{"formula": "4H-ZnS", "sg": "P63mc", "lab value": "band gap 3.85 eV (4H)", "xc": "r2SCAN", "computed band gap Eg [eV]": 2.7}
{"formula": "ordered BaHf0.5Zr0.5O3", "sg": "Fm-3m", "case": "-3% biaxial strain parallel to (001)", "xc": "RPBE", "remark": "doubtful", "orientationally averaged effective hole mass (harmonic average) [m_e]": 1.220}
{"formula": "Pd3Fe", "sg": "Pm-3m", "case": "same cell size and shape as Co3Fe", "lab value": "unstrained Pd3Fe (Cu3Au type, Pm-3m): saturation moment per atom 1 μB (approximate value)", "xc": "PBE", "net magnetic moment μ [μB per atom]": 1.0}
{"formula": "AlB5N6", "sg": "Amm2", "xc": "GFN1-xTB (tight binding)", "remark": "doubtful: it relaxed to a cell whose proportions differ from the given one's by over 8%", "computed smallest valence-to-conduction band gap at the same k-point [eV]": 1.799}